Simulation summary

| formula | space group | system | method | remark | result |
|---|---|---|---|---|---|
| Mo₃VS₄Te₄ | Imm2 | neutral Te antisite on the Mo site (Te_Mo) (3-fold site), simulation box of 24 atoms | rVV10 | - | mean outward relaxation of the nearest neighbours around the defect 0.220 Å; maximum displacement of a host atom from its unrelaxed position 0.449 Å |
| TiNi₂Te₃ | P2₁/m | neutral Te vacancy (V_Te) (next to 3 Ni and 1 Ti), simulation box of 24 atoms | r2SCAN+rVV10 | - | mean outward relaxation of the nearest neighbours around the defect 0.103 Å; maximum displacement of a host atom from its unrelaxed position 0.249 Å |
| Ta6PtSn | Pm-3 | neutral Pt vacancy, 32-atom cell | r2SCAN meta-GGA | - | mean outward relaxation of the nearest neighbours around the defect -0.054 Å; maximum displacement of a host atom from its unrelaxed position 0.072 Å |
| YSc2Hf3N6 | C2/m | neutral Hf vacancy (site 2 of 2), 36-atom cell | r2SCAN meta-GGA | - | mean outward relaxation of the nearest neighbours around the defect 0.157 Å; maximum displacement of a host atom from its unrelaxed position 0.180 Å |
| In₇GaAs₈ | Cmm2 | neutral In antisite on the As site (In_As) (site 1 of 4), simulation box of 32 atoms | r2SCAN meta-GGA | - | mean outward relaxation of the nearest neighbours around the defect 0.094 Å; maximum displacement of a host atom from its unrelaxed position 0.114 Å |
| Mg6LaIn2 | P4/mmm | neutral In vacancy, 36-atom cell | r2SCAN meta-GGA | - | mean outward relaxation of the nearest neighbours around the defect -0.235 Å; maximum displacement of a host atom from its unrelaxed position 0.606 Å |
| Sr₂PdGe₂ | C2/m | neutral Ge vacancy (V_Ge) (9-fold site), simulation box of 30 atoms | r2SCAN meta-GGA | doubtful: the result may have an error that comes from the set-up or the analysis | mean outward relaxation of the nearest neighbours around the defect 0.228 Å |
| Ru₄Rh₅ | I4/mmm | neutral Rh vacancy (V_Rh) (next to 6 Rh and 6 Ru), simulation box of 27 atoms | r2SCAN meta-GGA | - | mean outward relaxation of the nearest neighbours around the defect -0.002 Å; maximum displacement of a host atom from its unrelaxed position 0.060 Å |
| V₂W | P6₃/mmc | neutral vanadium vacancy (Vac_V) (site 2 of 2), simulation box of 36 atoms | r2SCAN meta-GGA | - | mean outward relaxation of the nearest neighbours around the defect -0.154 Å; maximum displacement of a host atom from its unrelaxed position 0.226 Å |
| HfPtPd2Te8 | P3m1 | neutral Te vacancy (site 7 of 8), 36-atom cell | r2SCAN meta-GGA | - | mean outward relaxation of the nearest neighbours around the defect 0.078 Å; maximum displacement of a host atom from its unrelaxed position 0.120 Å |
| Ir₅GaAl₄ | P4/mmm | neutral Ir antisite on the Al site (Ir_Al) (site 2 of 2), simulation box of 40 atoms | r2SCAN meta-GGA | - | mean outward relaxation of the nearest neighbours around the defect 0.054 Å; maximum displacement of a host atom from its unrelaxed position 0.061 Å |
| Ba₄SbTe₂Br | I4/mmm | neutral Sb vacancy (V_Sb), simulation box of 40 atoms | r2SCAN meta-GGA | - | mean outward relaxation of the nearest neighbours around the defect 0.048 Å; maximum displacement of a host atom from its unrelaxed position 0.080 Å |
| AgCuHgGeTe4 | I-4 | neutral Te-on-Ge antisite, 32-atom cell | r2SCAN meta-GGA | - | mean outward relaxation of the nearest neighbours around the defect 0.299 Å; maximum displacement of a host atom from its unrelaxed position 0.309 Å |
| Pt4S6SeTe | P3m1 | neutral S vacancy (site 2 of 6), 36-atom cell | r2SCAN+D3(BJ) | - | mean outward relaxation of the nearest neighbours around the defect -0.018 Å; maximum displacement of a host atom from its unrelaxed position 0.119 Å |
| TiMoNi₄Si₉ | Cm | neutral Ni vacancy (V_Ni) (site 4 of 4), simulation box of 45 atoms | r2SCAN meta-GGA | - | mean outward relaxation of the nearest neighbours around the defect -0.095 Å; maximum displacement of a host atom from its unrelaxed position 0.289 Å |
| Mg2Zn4Se3Te3 | Cm | neutral Te-on-Se antisite (site 3 of 3), 36-atom cell | HSE06 hybrid DFT | - | mean outward relaxation of the nearest neighbours around the defect 0.140 Å; maximum displacement of a host atom from its unrelaxed position 0.197 Å |
| Sr₂Cu₃Al₆ | P31m | neutral Cu vacancy (V_Cu), simulation box of 33 atoms | r2SCAN meta-GGA | - | mean outward relaxation of the nearest neighbours around the defect 0.113 Å; maximum displacement of a host atom from its unrelaxed position 0.473 Å |
| TbCuSi | P63/mmc | neutral Cu vacancy, 24-atom cell | DFT (PBEsol) | - | mean outward relaxation of the nearest neighbours around the defect 0.011 Å; maximum displacement of a host atom from its unrelaxed position 0.045 Å |
| B6P3AsSb2 | Cm | neutral As-on-B antisite (next to 1 P), 36-atom cell | r2SCAN meta-GGA | doubtful: the result may have an error that comes from the set-up or the analysis | mean outward relaxation of the nearest neighbours around the defect 0.475 Å |
| MgPd₅Ga₂ | I4/mmm | neutral Pd vacancy (V_Pd) (next to 4 Ga, 2 Mg and 6 Pd), simulation box of 32 atoms | r2SCAN meta-GGA | - | mean outward relaxation of the nearest neighbours around the defect -0.045 Å; maximum displacement of a host atom from its unrelaxed position 0.226 Å |
| Y2ZnAl | P4/mmm | neutral Y-on-Al antisite, 32-atom cell | r2SCAN meta-GGA | - | mean outward relaxation of the nearest neighbours around the defect 0.160 Å; maximum displacement of a host atom from its unrelaxed position 0.207 Å |
| La3Rh2AgIn3 | P31m | neutral Rh-on-La antisite, 27-atom cell | DFT (PBEsol) | - | mean outward relaxation of the nearest neighbours around the defect -0.152 Å; maximum displacement of a host atom from its unrelaxed position 0.924 Å |
| RbAuZnS2 | Cmme | neutral Zn-on-Au antisite, 30-atom cell | r2SCAN meta-GGA | - | mean outward relaxation of the nearest neighbours around the defect 0.146 Å; maximum displacement of a host atom from its unrelaxed position 0.259 Å |
| W₄STe₇ | Pm | neutral W vacancy (V_W) (site 3 of 4), simulation box of 24 atoms | r2SCAN+rVV10 | - | mean outward relaxation of the nearest neighbours around the defect 0.018 Å; maximum displacement of a host atom from its unrelaxed position 0.536 Å |
| V₆RhGa | Pm3̄ | neutral Rh vacancy (Vac_Rh), simulation box of 32 atoms | r2SCAN meta-GGA | - | mean outward relaxation of the nearest neighbours around the defect -0.042 Å; maximum displacement of a host atom from its unrelaxed position 0.049 Å |
| Fe₈Ga | I4/mmm | neutral Ga antisite on the Fe site (Ga_Fe) (14-fold site), simulation box of 27 atoms | r2SCAN meta-GGA | doubtful: the result may have an error that comes from the set-up or the analysis | mean outward relaxation of the nearest neighbours around the defect 0.011 Å |
| Ga₂Al₃As₅ | C2 | neutral Al vacancy (V_Al) (site 1 of 2), simulation box of 40 atoms | r2SCAN meta-GGA | - | mean outward relaxation of the nearest neighbours around the defect -0.070 Å; maximum displacement of a host atom from its unrelaxed position 0.080 Å |
| Mg₇ZnO₈ | P4/mmm | neutral O vacancy (V_O) (site 3 of 4), simulation box of 32 atoms | r2SCAN meta-GGA | - | mean outward relaxation of the nearest neighbours around the defect -0.034 Å; maximum displacement of a host atom from its unrelaxed position 0.270 Å |
| Mg₂HgZn₅S₈ | P3m1 | neutral Zn vacancy (V_Zn) (site 3 of 5), simulation box of 64 atoms | r2SCAN meta-GGA | - | mean outward relaxation of the nearest neighbours around the defect 0.044 Å; maximum displacement of a host atom from its unrelaxed position 0.081 Å |
| MoSiC₂ | P4̄m2 | neutral Mo vacancy (V_Mo), simulation box of 32 atoms | r2SCAN meta-GGA | - | mean outward relaxation of the nearest neighbours around the defect 0.155 Å; maximum displacement of a host atom from its unrelaxed position 0.157 Å |
| AgNi₅Te₈ | I4̄m2 | neutral Te vacancy (V_Te) (next to 1 Ag and 3 Ni), simulation box of 28 atoms | r2SCAN meta-GGA | - | mean outward relaxation of the nearest neighbours around the defect -0.589 Å; maximum displacement of a host atom from its unrelaxed position 2.452 Å |
| Mn₁₃Si₃ | Pm3̄m | neutral Mn vacancy (V_Mn) (site 1 of 4), simulation box of 32 atoms | DFT (PBEsol) | doubtful | mean outward relaxation of the nearest neighbours around the defect 0.005 Å; maximum displacement of a host atom from its unrelaxed position 0.021 Å |